Computed values

According to SG4, Sn_P (site 3 of 4) in trigonal Ga₂AlP₂As (space group P3m1, trigonal) (substituted fraction x = 1/12) has an energy of substitution of 1.89 eV.
At the r2SCAN level, orthorhombic ordered GaP₀.₅Sb₀.₅ (space group Pmc2₁, orthorhombic) shows a bulk modulus of 68 GPa.
At the r2SCAN level, a (001) film of ScTiIr (about 8 Å thick (on the ordered crystal's own axes), with La for the outermost Sc) shows a total magnetic moment per atom of 0.22 μB/atom.
At the PBEsol+U level, tetragonal Fe₂HfF₈(110) (space group I-42m, tetragonal) (thickness t = 10.4 Å) (remark: doubtful: it includes the strain energy of another functional's geometry) shows a surface energy σ of 0.89 J/m^2.